DFT results

| crystal | symmetry | method | remark | formation enthalpy [eV/atom] | experiment |
|---|---|---|---|---|---|
| Sr3Y4O9 | R3 | BLYP | doubtful: it includes the strain energy of another functional's geometry | -3.49 | - |
| ZnCd2Al3Bi3Te3 | Cm | DFT (PBEsol) | - | -0.14 | - |
| MgCd2HgSe4 | I-42m | hybrid DFT (HSE06) | - | -0.81 | - |
| LiYAuAl | F-43m | RPA@r2SCAN | - | -0.64 | - |
| YInTe2 | R-3m | SOGGA | - | -0.91 | - |
| Lu2IrNi3 | R-3m | DFT (LDA) | doubtful: it includes the strain energy of another functional's geometry | -0.62 | - |
| Cu2CdSiSe2Te2 | Fmm2 | MS2 | doubtful: it includes the strain energy of another functional's geometry | -0.20 | - |
| BaMg2S3 | P-3m1 | optB88-vdW | - | -1.95 | - |
| Fe6ZnSi | P4/mmm | rMS-RPBEl | - | -0.12 | - |
| Zn2SnSiAs4 | I-42m | DFT (PBEsol) | - | -0.15 | - |
| Mg2Ti4CN | P-3m1 | mBEEF | - | -0.74 | - |
| GaAl3AsSb3 | R3m | hybrid DFT (HSE06) | - | -0.33 | - |
| Y2PtAu | P4/mmm | DFT (PBEsol) | - | -1.01 | - |
| K2Ca2IBr5 | Amm2 | DFT (r2SCAN) | - | -2.25 | - |
| Ti2AgCu | P4mm | DFT (PBEsol) | - | -0.10 | - |
| HfTi2V6Mn3 | Immm | hybrid DFT (HSE06) | - | 0.25 | - |
| WCoPt | Imm2 | PET-OMat-S (machine-learned potential) | - | -0.16 | - |
| LaInAlGe2 | P3m1 | PET-OMat-S (machine-learned potential) | - | -0.39 | - |
| Hf2CN4 | P-3m1 | TPSS | - | -1.17 | - |
| Cs2PbZn2Se3S | Cm | PET-OMat-S (machine-learned potential) | - | -0.88 | - |
| W2VMoC4 | R3m | DFT (LDA) | doubtful: it includes the strain energy of another functional's geometry | 0.00 | - |
| ZnTiO3 | Cmc21 | vdW-DF2 | - | -2.70 | ZnTiO3 (R-3): formation enthalpy = -309.1 kcal/mol, or -2.681 eV/atom (298 K) |
| Ta2ZrMoP4 | Pmm2 | DFT (r2SCAN) | - | -1.00 | - |
| Y3Al | Pm-3m | DFT (PBEsol) | - | -0.20 | - |
| WMoCuPt | Pmmm | DFT (r2SCAN) | - | 0.05 | - |
| KBaHgAs | F-43m | DFT (LDA) | doubtful: it includes the strain energy of another functional's geometry | -0.64 | - |
| IrCoNi2Si2 | P4mm | DFT (LDA) | - | -0.51 | - |
| Zr3C2 | P-3m1 | rev-vdW-DF2 | - | -0.84 | - |
| Cd3MgSe2Te2 | P3m1 | DFT (LDA) | - | -0.55 | - |
| Zr3SnH | Pm-3m | MACE-MPA-0 (machine-learned potential) | - | -0.50 | - |
| Sc4Au6CuAg | I4mm | LAK | doubtful: it includes the strain energy of another functional's geometry | -0.64 | - |
| ScPtRhZn | I-4m2 | MACE-MPA-0 (machine-learned potential) | - | -0.88 | - |